| compound | space group | system | theory | remark | result |
|---|---|---|---|---|---|
| amorphous multicomponent oxide with In, Ga and Zn cations in a mole ratio of 1:3:2 | - | O atom (bonded to 1 Ga and 2 Zn; 3.19 Å from the defect) at an O vacancy holding one H (charge +1; as H on metal; the missing O was bonded to 1 In, 1 Ga and 2 Zn; nearest metals Ga at 1.8 Å, Zn at 1.9 Å, In at 2.4 Å, Zn at 2.6 Å and Ga at 3.6 Å) | r2SCAN | not checked against measurements; a learned potential made the glass; without the cell's charged background, about 0.2 eV higher per unit of positive charge; with the core hole its sign may differ | O 1s BE shift (initial state only) vs. mean O BE of the defect-free film 0.16 eV; O 1s binding energy shift without final-state effects, relative to the same atom in the absence of the defect 0.30 eV |
| ordered Ga0.125Al0.875N | Cm | Ru on the Ga site (RuGa), ordered alloy | r2SCAN with HSE06 band edges | - | lower end of the stable charge-state range -2 e |